Simulation summary

Li7AuN2 [Cmmm], Si substituting for N, 1 in 12 by r2SCAN+rVV10 (remark: doubtful: the moment doesn't fit the electron count, so bands are partly filled on this k-mesh) -> total spin magnetic moment of the cell 0.875 μ_B, maximum local spin moment 0.094 μ_B
monoclinic ScAlNb2O8 [Cm, monoclinic], Va_Nb⁰ (5-fold site), periodic cell with 36 atoms by r2SCAN+D3(BJ) -> total spin magnetic moment of the cell 5 μ_B, maximum local spin moment 1.413 μ_B
tetragonal Cu2InBS4 [I-4, tetragonal], As_S, 1-in-20 replacement by DFT (r2SCAN) -> total spin magnetic moment of the cell 1 μ_B, maximum local spin moment 0.151 μ_B
orthorhombic Cs2Mn3Se4 [Ibam, orthorhombic], Va_Se⁰, periodic cell with 36 atoms by TM (remark: not the ground state) -> total spin magnetic moment of the cell 60 μ_B, maximum local spin moment 4.397 μ_B
monoclinic SrGeBr4 [C2, monoclinic], Li_Ge, 1-in-6 replacement by r2SCAN+rVV10 -> total spin magnetic moment of the cell 1 μ_B, maximum local spin moment 0.236 μ_B
β-Ge3N4, Ir_Ge, 1-in-18 replacement by DFT (PBEsol) -> total spin magnetic moment of the cell 1 μ_B, maximum local spin moment 0.329 μ_B
rhombohedral KSr2InBr6 [R3, rhombohedral], K_Sr⁰ (site 2 of 2), periodic cell with 30 atoms by vdW-DF-cx -> total spin magnetic moment of the cell 1 μ_B, maximum local spin moment 0.380 μ_B
Cd3HgZn2S6 [P3m1], N substituting for S (site 5 of 6), 1 in 18 by WC (remark: doubtful) -> total spin magnetic moment of the cell 0.132 μ_B, maximum local spin moment 0.021 μ_B